Relaxed structures from a DFT study of a vacancy of O next to interstitial H in HfSiO4 (I41/amd)

They can include metastable forms, forms that only their symmetry keeps from distorting, and reference structures, such as a clean host or a free molecule. Many lattices were held, and may come from another functional. Learned potentials proposed many of the starting structures, and made any amorphous part.

A supercell with the defect (1 H, 30 Hf, 119 O and 30 Si atoms, charge +1), relaxed in r2SCAN:
180
Lattice="9.8718 3.2906 8.9562 3.2906 -9.8718 -8.9562 -3.2906 9.8718 -8.9562" pbc="T T T"
O -0.015 0.436 -16.734
Si -0.013 1.646 -15.642
O 1.215 -1.645 -15.266
O 1.208 1.648 -14.584
Hf 3.285 1.647 -14.196
O 3.296 -0.425 -13.782
O -0.004 3.72 -13.101
Si 3.299 -1.637 -12.696
Hf -0.001 1.644 -12.676
O 2.077 -4.944 -12.27
O 2.079 1.645 -12.278
O 4.508 1.651 -12.281
O 2.088 -1.642 -11.613
O 4.511 -1.644 -11.614
Si 3.293 -4.951 -11.193
Si 3.294 1.646 -11.2
Hf -0.003 4.937 -11.196
O 0.006 0.428 -10.781
O 6.583 0.436 -10.78
O 0 2.861 -10.782
O 6.585 2.869 -10.778
O 3.33 -6.194 -10.138
O 3.287 -3.741 -10.109
O 3.297 0.43 -10.119
O 3.292 2.859 -10.118
Hf 3.3 -1.645 -9.708
Si 0.002 1.645 -9.706
Si 6.585 1.65 -9.701
Hf 3.274 4.934 -9.706
Hf 3.209 -8.225 -9.597
O 1.228 -1.649 -9.289
O 5.369 -1.648 -9.291
O -1.22 4.942 -9.291
O 1.208 4.94 -9.292
O 5.347 4.935 -9.295
O 5.362 -4.934 -8.631
O 1.216 1.647 -8.625
O 5.371 1.646 -8.618
O 7.805 1.664 -8.626
O -1.218 8.229 -8.633
Hf 3.294 -4.919 -8.202
Si 6.582 -1.646 -8.209
Hf 3.294 1.646 -8.215
Si -0.006 4.941 -8.211
Si 6.536 4.934 -8.193
O 3.275 -7.016 -7.778
O 3.296 -2.857 -7.793
O 3.293 -0.427 -7.798
O 3.284 3.718 -7.796
O 3.285 6.15 -7.794
O 6.579 -2.862 -7.132
O 6.583 -0.43 -7.131
O -0.003 3.725 -7.133
O 6.557 3.718 -7.121
O 6.556 6.149 -7.121
O -0.003 6.157 -7.134
Hf 6.579 -4.937 -6.726
Si 3.293 -1.638 -6.717
Hf -0.002 1.648 -6.742
Hf 6.582 1.643 -6.716
Si 3.283 4.934 -6.717
Hf 0.002 8.234 -6.729
O 2.074 -4.935 -6.304
O 4.502 -4.936 -6.308
O 2.066 1.646 -6.3
O 4.503 1.645 -6.288
O 8.659 1.642 -6.302
O 2.075 8.236 -6.309
O 4.505 8.23 -6.305
O 8.659 -1.652 -5.636
O 2.078 -1.639 -5.636
O 4.505 -1.633 -5.634
O 2.069 4.933 -5.636
O 4.494 4.926 -5.631
O 8.642 4.935 -5.623
Si 3.289 -4.939 -5.225
Hf 6.585 -1.651 -5.225
Si 3.278 1.647 -5.226
Si 9.877 1.644 -5.225
Hf 6.57 4.938 -5.212
Hf -0.004 4.954 -5.228
Si 3.289 8.233 -5.228
O 6.58 -6.153 -4.826
O 6.577 -3.724 -4.814
O -0.009 0.424 -4.808
O 6.598 0.427 -4.808
O -0.009 2.871 -4.809
O 6.595 2.859 -4.806
O 0.003 7.018 -4.815
O 6.578 7.012 -4.806
O 3.291 -3.722 -4.148
O 9.891 -3.728 -4.139
O 3.266 0.447 -4.12
O 9.881 0.429 -4.146
O 3.265 2.847 -4.12
O 9.878 2.86 -4.146
O 3.29 7.017 -4.149
O 3.29 9.445 -4.146
Si -0.04 1.648 -3.766
Si 6.577 -4.942 -3.74
Hf 3.293 -1.656 -3.736
Hf 9.874 -1.644 -3.731
Si 6.631 1.642 -3.739
Hf 3.286 4.952 -3.735
Si 6.58 8.228 -3.729
O 7.8 -1.651 -3.317
O 1.217 -1.632 -3.319
O 5.367 -1.635 -3.317
O 1.216 4.928 -3.318
O 5.361 4.925 -3.313
O 7.793 4.936 -3.31
H 1.208 1.649 -2.893
O 5.365 -4.942 -2.658
O 7.796 -4.941 -2.663
O 5.412 1.643 -2.65
O 7.794 8.235 -2.65
O 7.823 1.643 -2.645
O 5.366 8.232 -2.65
Hf 3.433 1.647 -2.253
Hf 9.85 -4.936 -2.244
Si 6.584 -1.644 -2.238
Hf 9.894 1.642 -2.239
Si 6.578 4.934 -2.234
Hf 3.293 8.231 -2.238
O 3.292 -2.851 -1.833
O 9.877 -2.87 -1.823
O 3.288 -0.416 -1.831
O 9.88 -0.436 -1.825
O 3.286 3.71 -1.828
O 3.29 6.146 -1.832
O 6.58 -2.86 -1.161
O 6.586 -0.426 -1.161
O 6.58 3.716 -1.157
O 6.575 6.151 -1.158
O 6.577 10.327 -1.152
Si 3.29 -1.639 -0.753
Si 3.288 4.934 -0.751
Si 9.877 -1.65 -0.747
Hf 6.619 1.644 -0.724
Hf 6.579 8.231 -0.749
O 2.055 1.647 -0.45
O 11.053 -4.937 -0.308
O 4.503 1.647 -0.345
O 8.674 1.644 -0.327
O 4.506 8.228 -0.333
O 11.096 -1.664 0.329
O 4.505 -1.637 0.326
O 8.662 -1.646 0.332
O 4.503 4.931 0.329
O 8.658 4.934 0.329
Hf 6.584 -1.648 0.744
Si 3.245 1.648 0.698
Hf 6.579 4.939 0.744
Si 9.889 1.644 0.751
Hf 6.587 11.504 0.753
O 6.588 0.433 1.158
O 6.591 2.86 1.159
O 6.582 7.012 1.159
O 6.579 9.441 1.161
O 3.243 0.437 1.784
O 9.883 0.428 1.827
O 3.242 2.859 1.784
O 9.88 2.86 1.827
Hf 9.87 -1.648 2.24
Si 6.581 1.646 2.24
Si 6.581 8.224 2.24
O 5.367 4.931 2.653
O 7.801 4.937 2.651
O 7.794 1.644 3.321
O 5.357 1.651 3.305
O 7.797 8.229 3.318
Hf 9.871 1.632 3.731
Si 6.585 4.935 3.728
O 9.871 -0.43 4.147
O 6.601 3.726 4.817
Hf 6.581 1.644 5.226
O 8.658 1.656 5.644
O 8.724 4.938 6.356
Si 9.876 1.665 6.719
O 9.912 2.907 7.775
